DFT results

According to DFT (PBEsol), LuAuO2 (space group P6_3/mmc) has a harmonic average of the effective mass of holes over crystal directions of 0.643 m₀, a Voigt–Reuss–Hill shear modulus of 31.36 GPa, a Young's modulus E in the Hill approximation of 87.24 GPa, an elastic modulus C11 of 184.7 GPa and an elastic modulus C12 of 68.30 GPa.
According to DFT (PBEsol), TlInCl2F4 (space group C2/m) (remark: doubtful) has a harmonic average of the effective mass of holes over crystal directions of 1.319 m₀.
At the EV93 level, In3TaS4 (space group I-43m) (remark: doubtful) shows a harmonic average of the effective mass of holes over crystal directions of 3.196 m₀.
According to DFT (r2SCAN), TiMnCoGe (space group F-43m) has a harmonic average of the effective mass of holes over crystal directions of 0.414 m₀.
According to DFT (LDA), MgCN2 (magnesium cyanamide) (space group R-3m) (at 8 GPa) has a harmonic average of the effective mass of holes over crystal directions of 1.194 m₀.
At the vdW-DF-cx level, Cs2LaBiS4 (space group P2/m) shows a harmonic average of the effective mass of holes over crystal directions of 0.560 m₀.
According to DFT (PBEsol), LiZrRuP (space group F-43m) has a harmonic average of the effective mass of holes over crystal directions of 0.648 m₀, a Voigt–Reuss–Hill shear modulus of 63.79 GPa, a Young's modulus E in the Hill approximation of 169.7 GPa, an elastic modulus C11 of 224.7 GPa and an elastic modulus C12 of 136.9 GPa.
At the DFT (PBEsol) level, CaB2HfO6 (space group R-3c) shows a harmonic average of the effective mass of holes over crystal directions of 2.019 m₀, a Voigt–Reuss–Hill shear modulus of 47.04 GPa, a Young's modulus E in the Hill approximation of 124.8 GPa, an elastic modulus C11 of 242.8 GPa and an elastic modulus C12 of 82.69 GPa.
According to MVS, K3TeO4Cl (space group P-43m) (remark: doubtful) has a harmonic average of the effective mass of holes over crystal directions of 8.788 m₀.
According to rSCAN, LiGaSe2 (lithium gallium selenide) (space group P-4m2) (remark: doubtful) has a harmonic average of the effective mass of holes over crystal directions of 0.518 m₀.
At the DFT (PBEsol) level, Cu2InGaS4 (space group I-42m) (remark: doubtful: the gap is so narrow that the bands may be inverted) shows a harmonic average of the effective mass of holes over crystal directions of 0.178 m₀.
According to DFT (r2SCAN), CaCdAsH (space group P63mc) has a harmonic average of the effective mass of holes over crystal directions of 0.498 m₀.